Compound	Space group	System	lab value	Method	Remark	Result
Pt$_4$Cu$_3$Al	C2/m, monoclinic	-	-	DFT (LDA)	-	density of states within about 0.4 eV of the Fermi level 0.447 states/eV per atom
ScZrIn	P6$_3$/mmc, hexagonal	(10$\bar{1}$0) face, thickness t = 8.6 Å	-	DFT-HSE06	-	work function 3.65 eV
TiTa$_5$Al$_2$C$_4$	P$\bar{3}$m1, trigonal	silicon replacing carbon (next to 3 Ta and 3 Ti), 6.25% Si doping	-	DFT-r2SCAN	-	lattice constant a 3.107 Å; lattice constant c 19.09 Å; mean distance from the doped site to its 6 nearest neighbours 2.333 Å; change in volume per atom 1.884 %
cuprite Cu$_2$O	-	ruthenium replacing copper, substitution level 1/16	undoped Cu2O (Pn-3m): band gap = 2.2 eV (0 K)	CAM-B3LYP	-	computed widest gap near the Fermi level 3.696 eV; computed gap between filled and empty levels 3.696 eV; net spin moment of the cell 2.998 μB; largest spin moment on one atom 2.157 μB
MoPt$_5$	Cmmm, orthorhombic	-	-	MEAM (force field)	-	volume 14.9 Å³ per atom
FeRhNi$_6$	P$\bar{6}$m2, hexagonal	-	-	DFT-HSE06	doubtful: the cells may be in different spin or electronic states, so their differences needn't come from the stated change	density of states within about 0.4 eV of the Fermi level 0.330 states/eV per atom; spin polarisation near the Fermi level -40.32 %
Pt$_8$Ag	P$\bar{3}$1m, trigonal	-	-	DFT-PBEsol	-	bulk modulus 267 GPa
MgZrSe$_2$	P6$_3$/mmc, hexagonal	(10$\bar{1}$0) face, thickness t = 9.6 Å	-	DFT-PBEsol	-	work function 3.89 eV